Computed values

compound  symmetry  functional  average volume per atom [A^3/atom]
AgGeSeF  P4/nmm, No. 129  PET-MAD-S 1.6 (machine-learned potential)  18